Calculated properties

## elementary step Ru(acac)3* → Ru(acac)2* + acac* on Ru(0001) with 3.1 C2H5 nm⁻² preadsorbed, 1.59 nm² cell, acac: acetylacetonate
optB88-vdW//rev-vdW-DF2 results
remark: the same calculation in rev-vdW-DF2 missed its lab check on clean surfaces' barriers; a lower path may have been missed; any barrier to entering the layer is left out; only an estimate, as no saddle converged
transition-state energy relative to the gas-phase reactant: -1.59 eV

## RhF6(ads) → RhF5(ads) + F(ads) on Rh(111) at an Al precoverage of 11.9 nm⁻², surface cell area 1.01 nm²
r2SCAN+rVV10//rev-vdW-DF2 results
remark: the same calculation in rev-vdW-DF2 missed its lab check on clean surfaces' barriers; the search may have missed a lower arrangement of the layer; the slab's lower magnetic state isn't used; further bonds break past the saddle
transition-state energy relative to the gas-phase reactant: -9.34 eV
ΔETS relative to the clean surface (gas-phase reference for both): -4.69 eV

## the reaction (CH3)2NNH2* → CH3N(CH2)NH2* + H* on Ir(111) precovered with 2.9 CH2CHCH2 per nm², 1.03 nm² cell
r2SCAN+rVV10//rev-vdW-DF2 results
remark: the same calculation in rev-vdW-DF2 missed its lab check on clean surfaces' barriers; the layer rearranges into a higher form than its reference, and a lower one may exist; any barrier to entering the layer is left out
transition-state energy relative to the gas-phase reactant: -0.76 eV

## CH3CH(CH3)OH* → CH3CH(CH2)OH* + H* on Mo(110) already carrying 4.5 × 10¹⁴ N(CH3)2/cm², surface cell area 1.12 nm²
RPBE//rev-vdW-DF2 results
remark: the layer rearranges into a higher form than its reference, and a lower one may exist
transition-state energy relative to the gas-phase reactant: 2.52 eV